Calculated properties

Compound  Space group  System  Method  Result
Mo  Im-3m, no. 229  Ga on Mo's site at the 1/2⟨111⟩ 71° mixed dislocation, b = 1/2⟨111⟩, line direction ⟨111⟩, slip plane (110), defect spacing of 8.1 Å along the line  GGA-PBEsol  nearest-neighbor distance of Ga at the dislocation core 2.49 angstrom; Löwdin Q(Ga), core site -0.84 e; core-centre distance of the minimum-energy site 1.3 angstrom; excess Voronoi volume of its most stable site in the clean dislocation core -3.4 %
InP  F-43m, no. 216  Ga on In's site at the P core of the 30° Shockley partial, Burgers vector 1/6⟨112⟩, line along ⟨110⟩, glide plane (111), core structure: glide set, with its core atoms paired along the line, one defect per 16.7 Å of line  r²SCAN  distance between Ga and its closest neighboring atom at the core, charge 0 2.36 angstrom; net atomic charge of Ga at the dislocation core from Löwdin population analysis, charge state 0 0.15 e; distance from the dislocation core center to the most stable site, q = 0 6.5 angstrom; excess Voronoi cell volume in the defect-free core at its preferred segregation site (charge state 0) -2.6 %